At the HSE06 level, ordered Ba0.5Sr0.5Te [R-3m] shows a computed smallest direct gap of 2.952 eV.
At the r2SCAN level, a Co_In center in InPd3 [Pm-3m] (1-in-8 replacement) (remark: doubtful: a missing or small moment may come from starting with too little spin, or none) shows a lattice constant a of 3.982 Å, a mean distance from the doped site to its 12 nearest neighbours of 2.756 Å and a change in volume per atom of -1.745 %.
At the r2SCAN level, the (1 0 0) surface of ScGdSi [I4/mmm] (8.3 Å thick film) shows a work function of 3.42 eV.
At the PBEsol level, a v_Hf^{0} center (site 1 of 3) in ordered Hf1.5Zr0.5CN [P4mm] (32 atoms per supercell) (remark: doubtful) shows a density of states within about 0.4 eV of the Fermi level of 0.235 states/eV per atom.
According to PBEsol, the (1 0 0) surface of Bi2Pd4Ca [P4_2/mnm] (8.0 Å thick film) has a computed band gap of 0.00 eV.
According to PBEsol, HfRh6Sb [P4/mmm] has a density of states within about 0.4 eV of the Fermi level of 0.752 states/eV per atom.
At the LDA level, the (1 1 0) surface of Zn2TiMg [Fm-3m] (8.9 Å thick film) (remark: doubtful: it includes the strain energy of another functional's geometry) shows a surface energy of 1.50 J/m2.
At the HISS level, the (11-20) surface of CrLiSe2 [R-3m] (3.7 Å thick film) (remark: doubtful: it includes the strain energy of another functional's geometry) shows a surface energy of 0.72 J/m2.
At the LDA level, a Cd_Hf center in B1 HfN (12.5% Cd-doped) shows a density of states within about 0.4 eV of the Fermi level of 0.286 states/eV per atom.
At the r2SCAN level, a Sc_Fe center in FeB [Cmcm] (1-in-12 replacement) shows a substitution energy of 0.59 eV.
According to r2SCAN, Al2CuSe4 [P-42m] has a lattice constant a of 5.296 Å and a lattice constant c of 5.835 Å.
At the r2SCAN level, the (0 0 1) surface of FeGeO3 clinopyroxene (5.0 Å thick film) shows a mean distance to the nearest neighbour of 1.772 Å, a distance between the film's outermost nuclei of 4.256 Å and a shortest distance between two atoms of 1.718 Å.
At the mBEEF level, the (11-20) surface of ordered In0.25Ga0.75P0.75Sb0.25 [P3m1] (4.0 Å thick film) (remark: doubtful: it includes the strain energy of another functional's geometry) shows a surface energy of 0.42 J/m2.
According to PBEsol, a v_Sc^{0} center (8-fold site) in ZnCuRh2Sc4 [R-3m] (supercell size: 32 atoms, reference: pure elements) has a formation energy of 2.24 eV.
According to PBEsol, the (1 1 0) surface of Al3Au4 [I4/mmm] (12.2 Å thick film) has a surface energy of 0.81 J/m2.
At the PBEsol level, an In_i^{0} center in InCu [I4/m] (24-atom supercell, In-rich conditions) shows a formation energy of 0.69 eV.
At the HSE06 level, the (1 1 0) surface of Zn3WZr4 [P4/mmm] (11.8 Å thick film) (remark: doubtful: it includes the strain energy of another functional's geometry) shows a surface energy of 1.97 J/m2.
At the HISS+SOC level, the (0 1 0) surface of Al2GaSb3 [Cc] (19.5 Å thick film) (remark: doubtful: it includes the strain energy of another functional's geometry) shows a surface energy of 0.65 J/m2.
At the r2SCAN level, the (1 1 0) surface of Ni2TaHf3 [Fmm2] (4.4 Å thick film) shows a mean distance to the nearest neighbour of 2.501 Å, a distance between the film's outermost nuclei of 3.131 Å and a shortest distance between two atoms of 2.411 Å.
At the r2SCAN level, a Nb_Pt center in Cu3Au-type Pt3V (1-in-24 replacement) shows a lattice constant a of 3.906 Å, a mean distance from the doped site to its 12 nearest neighbours of 2.760 Å and a change in volume per atom of 0.590 %.
According to PBEsol, CaCs2Cl4 [I4/mmm] has a volume of 34.4 Å³/atom.
According to r²SCAN+D3(BJ)-ATM, a v_Au^{0} center in Bi2AuCa [P4/nmm] (32 atoms per supercell) has a density of states within about 0.4 eV of the Fermi level of 0.515 states/eV per atom.
At the r²SCAN+D3(BJ)-ATM+SOC level, the (0 1 0) surface of BiNa2Fr [Pmmn] (7.6 Å thick film) shows a surface energy of 0.30 J/m2.
According to r2SCAN, CsRb3Cd2Sn2 [Pm] has a formation energy of -0.29 eV/atom.